crystal; space group; case; functional; remark; result
monoclinic zirconia; P21/c; zirconium-site cobalt (Co_{Zr}), charge +1, spin 2, about C1 symmetry, nucleus: Zr with 7 O at 2.04 to 2.28 Å, 3.15 Å from the atom with the most spin; HSE06; "not checked against measurements; a lower, rearranged state exists; the ground state is unsure"; "⁹¹Zr quadrupole coupling constant CQ -26.8 MHz; quadrupolar asymmetry parameter ηQ 0.55"
HZO; Pc; oxygen-site fluorine next to oxygen-site fluorine (F_{O}–F_{O}), polar orthorhombic phase, Hf and Zr in alternate (001) planes, charge +1, spin 1/2, on the O site with 1 Hf and 2 Zr at a mean 2.11 Å and the O site with 2 Hf and 1 Zr at a mean 2.11 Å, about C1 symmetry, nucleus: Zr with 5 O at 2.13 to 2.22 Å and 2 F at 2.18 to 2.33 Å, with the most spin; r2SCAN on HSE06 geometries; "not checked against measurements; this charge is never the stable one; the sign means little, as η is near 1"; ⁹¹Zr quadrupole coupling constant CQ 45.1 MHz